Computed values

transition-state theory on optB88-vdW//r2SCAN+rVV10 (no better than guessing on published processes) run on Si0.5Ge0.5(100)-(2×1), with one H on each dimer atom versus amorphous SiO2 with 4.1 OH per nm², initial uptake of SiH4 with no inhibitor, precursor at 10 Pa (remark: r2SCAN+rVV10 missed its lab check on sticking probabilities; first steps on ideal surfaces, not a film's selectivity; one patch of a glass that a learned potential made; the slab has a lower form; this approach missed its lab check on selectivity) finished: log10 of the uptake rate on H-terminated SiGe over that on SiO2 (400 °C) = -3.0, log10 of the uptake rate on H-terminated SiGe over that on SiO2 (500 °C) = -2.4, log10 of the uptake rate on H-terminated SiGe over that on SiO2 (600 °C) = -2.0